First-principles data

- Hf2SnS6 (space group P-31m, #162), free-standing 2D crystal, N = 3 layers: rVV10 harmonic mean of the directional hole effective masses 3.098 m0
- double perovskite Cs2AgAuCl6 (space group I4/mmm, #139): OFR2 harmonic mean of the directional hole effective masses 0.512 m0
- Sr4Li4CuAg3O8 (space group Pm, #6): r2SCAN meta-GGA harmonic mean of the directional hole effective masses 1.173 m0
- Mg2AgGaSe4 (space group I-42m, #121): DFT (PBEsol) harmonic mean of the directional hole effective masses 0.409 m0, isotropic shear modulus μ (Hill approximation) 16.19 GPa, isotropic Young's modulus in the Voigt–Reuss–Hill (VRH) scheme 44.07 GPa, elastic constant C11 67.49 GPa, elastic constant C12 48.04 GPa, elastic constant C13 45.88 GPa